We ran r2SCAN+rVV10 on an AlInSe2Te monolayer of the α-In2Se3 structure type, stacked Se-Al-Te-In-Se upward from the bottom (the polar form is the one with its fourfold metal below, in a form with sixfold metals and the middle anion off-centre, on its own relaxed lattice) (remark: not checked against measurements) and found that its energy relative to the polar form is -37.83 meV per 5-atom cell.
When an In2Te3 monolayer in the α-In2Se3 structural family (octahedral-metal form with centred middle anion (AbCaB), at the polar phase's lattice) is calculated with DFT-LDA (remark: not checked against measurements; the gap closes away from the polar form, so it's sensitive to the k-mesh), the energy relative to the polar form is 91.36 meV per 5-atom cell.